Calculated properties

We ran PBEsol on the neutral calcium vacancy (VCa) (next to 12 Ca) in Ca4La in R-3m (periodic cell with 35 atoms) and found that its near-Fermi-level density of states (DOS, window half-width ≈ 0.4 eV) is 1.395 states/eV per atom.